AgCd4P11 (silver cadmium phosphide) [F-43m] by r2SCAN+rVV10 -> formation energy per atom -0.02 eV per atom